Simulation summary

Task: estimate the r2SCAN+rVV10 result for the orthorhombic GeS(100)/orthorhombic FeSe2(001) interface.
Answer: work of separation 0.450 J/m², shortest distance across 2.69 Å and interface dipole -0.348 eV

Q: What does r2SCAN+rVV10 with HSE06 band edges give for the rhombohedral PrAlO3(10-11)/rhombohedral Al2O3(01-12) interface, coincidence cell 2 (remark: 4f levels left out)?
A: The valence offset (film less substrate) is -1.06 eV and the conduction offset (film less substrate) is -3.81 eV.

Task: estimate the r2SCAN+rVV10 result for Fddd RuAl2(101) on C2/m As2Te3(100).
Answer: work of separation 1.39 J/m², shortest distance across 2.42 Å and interface dipole 0.327 eV

Task: estimate the r2SCAN meta-GGA result for Nb3Sb on amorphous Al2O3 (remark: a learned potential made the glass; this method failed a lab check: effective work function on HfO₂).
Answer: effective work function 4.06 eV

Q: What does r2SCAN+rVV10 give for the rhombohedral SrSn2As2(0001)/rhombohedral MoS2(0001) interface (remark: this method failed a lab check: work of separation)?
A: The work of separation is 0.291 J/m².

Q: What does r2SCAN+rVV10 give for the hexagonal Re(10-10)/rhombohedral NdAlO3(10-11) interface (remark: this method failed a lab check: work of separation)?
A: The work of separation is 1.58 J/m².

Task: estimate the r2SCAN+rVV10 with HSE06 band edges result for Pm-3m MgAg(110) on Cmc21 Mg2PN3(100) (remark: this method failed a lab check: a barrier's change between two metals on one substrate).
Answer: electron barrier 3.17 eV and hole barrier 1.98 eV

Q: What does r2SCAN meta-GGA give for intermetallic NaNi4Zn8 (I4/mmm, #139) (remark: the crystal is unstable)?
A: The energy given off on taking up solid Mg is 0.40 eV per Mg atom.